Simulation summary

Compound, System, Method, Remark, Result
gas-phase ligand exchange MoO2(acac)2 + BCl3 → MoO2(acac)Cl + BCl2OC(CH3)(CHC(CH3)(O)), acac: acetylacetonate, transition-state theory with Eckart tunneling on PW6B95-D3(BJ)//ωB97X-D3(BJ), "not checked against measurements; part of the path wasn't followed, so the barrier may be higher", common logarithm of the high-pressure limiting rate coefficient in cm³ molecule⁻¹ s⁻¹ at 100 °C -19.5; common logarithm of the high-pressure limiting rate coefficient in cm³ molecule⁻¹ s⁻¹ at 200 °C -18.7; common logarithm of the high-pressure limiting rate coefficient in cm³ molecule⁻¹ s⁻¹ at 300 °C -18.1; common logarithm of the high-pressure limiting rate coefficient in cm³ molecule⁻¹ s⁻¹ at 400 °C -17.7
V_O defect in the interface region of a-ZrO2 on a-SiO2, "distance to interface 2 = 0.3 Å, in a-SiO2, nearest neighbors 1 × Si, 2 × Zr", HSE06, one site in one model, net spin moment of the cell at charge +2 0.00 μ_B; closest Zr–Zr distance across the vacancy at charge +2 3.39 Å